We ran BLYP on Si2GeSn in P-3m1, no. 164 and found that its computed E_LUMO − E_HOMO is 0.000 eV.